Calculated properties

Ru (ruthenium) (space group P6_3/mmc), substitutional Sn on the Ru site at the maximum of the generalized stacking fault energy (GSFE) curve for 1/3[-12-10] slip on the (10-10) plane / RPBE on r2SCAN geometries (remark: not checked against measurements) / segregation energy at the site closest to the fault plane (negative = bound): -0.700 eV / segregation energy at the lowest-energy site near the fault (negative = bound): -0.693 eV
GaAs (space group F-43m), Te on As's site at the extrinsic stacking fault on (111), charge +1 / HSE06 on r2SCAN geometries (VASP) (remark: not checked against measurements; uncertain by about 0.005 eV from the potential step across the fault) / dopant segregation energy at the site closest to the fault plane, taken from the side of the polar fault with the lower dopant energy, negative values meaning segregation is favored: -0.014 eV / dopant segregation energy at the most favorable site near the fault, taken from the side of the polar fault with the lower dopant energy, negative values meaning segregation is favored: -0.030 eV
SiC (silicon carbide) (space group P6_3mc), phosphorus substituting for silicon at a double Shockley-type stacking fault on (0001), (6,2) in Zhdanov notation,, polytype 4H, Zhdanov numbers along the outward normal of the Si face, net charge +1 / r2SCAN (VASP) (remark: not checked against measurements; uncertain by about 0.01 eV from the potential step across the fault) / energy change on moving the guest from a bulk cubic site on its lower-energy side of the polar fault to the site nearest the fault plane (negative if bound): 0.100 eV / energy change on moving the guest from a bulk cubic site on its lower-energy side of the polar fault to the lowest-energy site near the fault (negative if bound): 0.037 eV
Cu (copper) (space group Fm-3m), Zn substituting for Cu at an extrinsic stacking fault (ESF) on (111) / r²SCAN (remark: not checked against measurements) / segregation energy at the site closest to the fault plane (negative = bound): -0.021 eV / segregation energy at the lowest-energy site near the fault (negative = bound): -0.026 eV
GaN (gallium nitride) (space group P6_3mc), N-site Ge at the (11-20) prism-plane stacking fault, R = 1/2[1-101], q = -1 / r²SCAN (remark: not checked against measurements) / segregation energy at the site closest to the fault plane (negative = bound): -0.630 eV
one gallium atom incorporated on the cobalt sublattice of CoSi at 3.0 Å below the Co/Si-terminated (100) face / BEEF-vdW on rescaled rev-vdW-DF2 geometries (remark: the same calculation in rev-vdW-DF2 missed its lab check on pure metals; metastable, as a structure with a displaced host atom lies lower) / E_segr from a like site at 4.3 Å depth to this site (negative if exothermic): -0.42 eV
GaP (gallium phosphide) (space group F-43m), As_P at the ISF on the (111) plane, q = 0 / r2SCAN (VASP) (remark: not checked against measurements) / segregation energy at the site closest to the fault plane (negative = bound): -0.011 eV
Al (aluminum) (space group Fm-3m), substitutional Os on the Al site at the maximum of the generalized stacking fault energy (GSFE) curve for 1/6[11-2] slip on the (111) plane / RPBE on r2SCAN geometries (remark: not checked against measurements) / segregation energy at the site closest to the fault plane (negative = bound): 0.149 eV / segregation energy at the lowest-energy site near the fault (negative = bound): -0.056 eV
RuAl (ruthenium aluminide) (space group Pm-3m), Cr substituting for Ru at the unstable stacking fault for [001] slip on the (110) plane / RPBE on r2SCAN geometries (remark: not checked against measurements; the straight path's top, though a path that relaxes sideways is lower) / segregation energy at the site closest to the fault plane (negative = bound): -0.076 eV / segregation energy at the lowest-energy site near the fault (negative = bound): -0.053 eV
Si (silicon) (space group Fd-3m), He interstitial at the (111) CTB, q = 0 / r2SCAN (VASP) (remark: not checked against measurements) / segregation energy for the most stable site in the planar fault, with negative values meaning binding: -0.347 eV
Ge (germanium) (space group Fd-3m), H interstitial at the (111) CTB, q = +1 / PBEsol on rescaled r2SCAN geometries (VASP) (remark: not checked against measurements) / segregation energy for the most stable site in the planar fault, with negative values meaning binding: -0.102 eV
W (tungsten) (space group Im-3m), substitutional In solute on the W site at a coherent (112) twin boundary / PBEsol on r2SCAN geometries (remark: not checked against measurements) / segregation energy at the site closest to the fault plane (negative = bound): -0.146 eV / segregation energy at the lowest-energy site near the fault (negative = bound): -0.330 eV